compound	symmetry	theory	density of electronic states g(E) within roughly 0.2 eV on either side of the Fermi level [states/eV per atom]	mean Fermi velocity ⟨vF⟩ [10⁵ m/s]
tetragonal YMgCa₂	P4mm, no. 99	HISS+SOC	1.060	2.924